Calculated properties

Calculations on c-BAs with PET-OMat-S (machine-learned potential) yield a direction-averaged lattice contribution to the thermal conductivity at room temperature of 1064 W m-1 K-1 and a κ_l,avg (300 K, no isotope scattering) of 1207 W m-1 K-1. In experiments on BAs (F-43m), the thermal conductivity is 1200 W/(m K) (zincblende, single crystal, two-step CVT growth).
Calculations on RuIrCuPt in P4mm with r2SCAN yield an incompressibility of 268 GPa.